Calculations on the initial uptake of tetrakis(tert-butoxo)hafnium after the inhibitor acetylacetone (enol) (100 Pa; a layer with a one-molecule gap in each cell wherever it stays) on bare W(110) versus amorphous Si3N4 with 4.3 NH2 and 4.3 NH per nm² (10 Pa precursor partial pressure) with transition-state theory on optB88-vdW//r²SCAN+rVV10 (no better than guessing on published processes) (remark: r2SCAN+rVV10 missed its lab check on sticking probabilities; first steps on ideal surfaces, not a film's selectivity; one patch of a glass that a learned potential made; the limits are for a further step that takes 1 s or no time; the slab has a lower form; this approach missed its lab check on selectivity; uptake on W(110) is rough) yield a lower bound on log10 of the ratio of uptake rates, W(110) to Si3N4, at 150 °C of -2.4 and an upper bound on log10 of the uptake-rate ratio, W(110) to Si3N4, at 150 °C of 34.7.